Simulation summary

rev-vdW-DF2 with spin-orbit coupling predicts that parallel-stacked bilayer GaSe in the AbbA BccB configuration (sites lettered from the bottom, anions in capitals, doped by two symmetric gates, carriers at 300 K, atoms held fixed, steps are vacuum above minus below, each extrapolated to the plane midway between the outermost atoms) (remark: the same calculation in r2SCAN+rVV10 missed its lab check) has a potential step at an electron density of 3×10¹³ cm⁻² of -19.0 mV.
r2SCAN+rVV10 predicts that 4L-WS$_2$ in the AbA-BcB-AbA-BcB configuration (sites lettered from the bottom, anions in capitals, doped by two symmetric gates, carriers at 300 K, atoms held fixed, steps are vacuum above minus below, each extrapolated to the plane midway between the outermost atoms) (remark: this method missed its lab check) has a potential step at an electron density of 3×10¹³ cm⁻² of -17.0 mV.
rev-vdW-DF2 gives a parallel vdW bilayer with the lower WSe$_2$ layer on AbA sites and the upper MoSe$_2$ layer on BcB sites (sites lettered from the bottom, anions in capitals, strained to a common lattice, doped by two symmetric gates, carriers at 300 K, atoms held fixed, steps are vacuum above minus below, each extrapolated to the plane midway between the outermost atoms) (remark: the same calculation in r2SCAN+rVV10 missed its lab check) a potential step at an electron density of 3×10¹³ cm⁻² of -156.4 mV.
rev-vdW-DF2 gives a parallel bilayer of WS2 on MoS2 in AbA CaC stacking (sites lettered from the bottom, anions in capitals, strained to a common lattice, doped by two symmetric gates, carriers at 300 K, atoms held fixed, steps are vacuum above minus below, each extrapolated to the plane midway between the outermost atoms) (remark: the same calculation in r2SCAN+rVV10 missed its lab check) a potential step at an electron density of 3×10¹³ cm⁻² of 212.8 mV.
rev-vdW-DF2 predicts that a bilayer of α-In2Se3 (fourfold side up) on α-In2Se3 (fourfold side down) in AbBcA BaCcB stacking (sites lettered from the bottom, anions in capitals, doped by two symmetric gates, carriers at 300 K, atoms held fixed, steps are vacuum above minus below, each extrapolated to the plane midway between the outermost atoms) (remark: the same calculation in r2SCAN+rVV10 missed its lab check) has a potential step at an electron density of 3×10¹³ cm⁻² of 21.0 mV.
DFT-LDA gives the SeMoS/SMoSe bilayer of Janus MoSSe in the AbA BcB configuration (sites lettered from the bottom, anions in capitals, doped by two symmetric gates, carriers at 300 K, atoms held fixed, steps are vacuum above minus below, each extrapolated to the plane midway between the outermost atoms) (remark: the same calculation in r2SCAN+rVV10 missed its lab check) a potential step at an electron density of 3×10¹³ cm⁻² of -49.8 mV.
DFT-LDA gives parallel-stacked bilayer InSe in the AbbA BccB configuration (sites lettered from the bottom, anions in capitals, doped by two symmetric gates, carriers at 300 K, atoms held fixed, steps are vacuum above minus below, each extrapolated to the plane midway between the outermost atoms) (remark: the same calculation in r2SCAN+rVV10 missed its lab check) a potential step at an electron density of 3×10¹³ cm⁻² of -23.1 mV.
DFT-LDA gives a parallel bilayer of GaS in AbbA BccB stacking (sites lettered from the bottom, anions in capitals, doped by two symmetric gates, carriers at 300 K, atoms held fixed, steps are vacuum above minus below, each extrapolated to the plane midway between the outermost atoms) (remark: the same calculation in r2SCAN+rVV10 missed its lab check) a potential step at an electron density of 3×10¹³ cm⁻² of -6.0 mV.
r2SCAN+rVV10 predicts that MoSe$_2$ (4 layers, stacked AbA BcB CaC AbA) (sites lettered from the bottom, anions in capitals, doped by two symmetric gates, carriers at 300 K, atoms held fixed, steps are vacuum above minus below, each extrapolated to the plane midway between the outermost atoms) (remark: this method missed its lab check) has a potential step at an electron density of 3×10¹³ cm⁻² of -21.6 mV.
DFT-LDA predicts that a 3-layer stack of H-MoTe2 in AbA BcB AbA stacking (sites lettered from the bottom, anions in capitals, doped by two symmetric gates, carriers at 300 K, atoms held fixed, steps are vacuum above minus below, each extrapolated to the plane midway between the outermost atoms) (remark: the same calculation in r2SCAN+rVV10 missed its lab check) has a potential step at an electron density of 3×10¹³ cm⁻² of 0.0 mV.
DFT-LDA gives a 180°-twisted HfSe$_2$ bilayer with AbC AcB stacking (sites lettered from the bottom, anions in capitals, doped by two symmetric gates, carriers at 300 K, atoms held fixed, steps are vacuum above minus below, each extrapolated to the plane midway between the outermost atoms) (remark: the same calculation in r2SCAN+rVV10 missed its lab check) a potential step at an electron density of 3×10¹³ cm⁻² of 34.4 mV.